Computed values

MoRu7 (Cmm2); PET-OMat-S (machine-learned potential); lowest zone-center optical phonon frequency (negative if imaginary): 121.0 1/cm
InGa2BP4 (Pm); GFN1-xTB (tight binding); lowest zone-center optical phonon frequency (negative if imaginary): 39.49 1/cm
TiVCr4 (F-43m), on the lattice of TiTaCr4; HSE06; lowest zone-center optical phonon frequency (negative if imaginary): 215.5 1/cm
MoV3S5Se3 (P3m1), keeping the W3MoS5Se3 lattice; rVV10; lowest zone-center optical phonon frequency (negative if imaginary): 14.38 1/cm
Rb2AgBr3Cl (Amm2); HSE06; lowest zone-center optical phonon frequency (negative if imaginary): 45.47 1/cm
Ga3InP3Sb (Pm), sheared by +6.75% between the [010] and [100] axes; BEEF-vdW; lowest zone-center optical phonon frequency (negative if imaginary): 46.67 1/cm
RbCdInBr6 (P312), on the lattice of RbCdInCl6; PBEsol; lowest zone-center optical phonon frequency (negative if imaginary): 22.76 1/cm; direction-averaged optical dielectric constant: 3.642; zero-frequency electronic refractive index (directional average): 1.908; birefringence n∥ − n⊥ relative to the optic axis: -0.132
ordered Ga0.75Al0.25Sb (Amm2), +1.2% [001] uniaxial strain; r²SCAN; lowest zone-center optical phonon frequency (negative if imaginary): 45.51 1/cm
IrAuS2 (R-3m); LDA; lowest zone-center optical phonon frequency (negative if imaginary): 72.67 1/cm
AgRbAsCl6 (C2); SevenNet-l3i5 (machine-learned potential); lowest zone-center optical phonon frequency (negative if imaginary): 22.51 1/cm
CdNaAgSiS4 (I-4), keeping the AgCuCdSiS4 lattice; Hartree-Fock (remark: doubtful: it relaxed to a cell whose proportions differ from the given one's by over 8%); lowest zone-center optical phonon frequency (negative if imaginary): 51.33 1/cm
In2NP (P3m1); SevenNet-0+D3(BJ) (machine-learned potential); lowest zone-center optical phonon frequency (negative if imaginary): 20.71 1/cm